## Cs5Au2Bi (space group R-3m)
DFT-PBE results
ΔE_f: -0.30 eV/atom